Simulation summary

Within PET-MAD-S 1.6 (machine-learned potential), Cu3Au-type MgPt3 is found to have a lowest zone-center optical phonon frequency (negative if imaginary) of 113.4 1/cm.
Within PBEsol, BaSn2Te4Tl2 (#12) (ε_[010] = -1.5%, uniaxial) is found to have a lowest zone-center optical phonon frequency (negative if imaginary) of 23.35 1/cm.
Mg2PH (R-3m) was studied in r²SCAN, where its lowest zone-center optical phonon frequency (negative if imaginary) equals -341.4 1/cm.
Within PET-OMAD-S (machine-learned potential), Pd7V (#139) (ε_[110] = +2%, uniaxial) is found to have a lowest zone-center optical phonon frequency (negative if imaginary) of 106.8 1/cm.
SeTe5Zn6 (#156) was studied in Stillinger-Weber (force field), where its lowest zone-center optical phonon frequency (negative if imaginary) equals 29.99 1/cm.
Within HSE06, AgCl4Cu3 (#121) (ε_biax = +1.6% in the (001) plane, all other strains zero) is found to have a lowest zone-center optical phonon frequency (negative if imaginary) of 38.78 1/cm.
dihafnium selenide (#194) was studied in HSE06, where its lowest zone-center optical phonon frequency (negative if imaginary) equals 75.64 1/cm.
Within optB86b-vdW, HfSe (#109) is found to have a lowest zone-center optical phonon frequency (negative if imaginary) of 107.9 1/cm.
Ga2NP (#160) (biaxial ε∥ = -3%, (0001) plane) was studied in SevenNet-0 (machine-learned potential), where its lowest zone-center optical phonon frequency (negative if imaginary) equals 55.40 1/cm.
Within MACE-MPA-0 (machine-learned potential), Li3O4U (#139) is found to have a lowest zone-center optical phonon frequency (negative if imaginary) of -32.80 1/cm.
Within r²SCAN, Cu3RhTi4 (#99) is found to have a lowest zone-center optical phonon frequency (negative if imaginary) of 61.02 1/cm.
Within HSE06, AgCdNaSiTe4 (#82) is found to have a lowest zone-center optical phonon frequency (negative if imaginary) of 24.03 1/cm.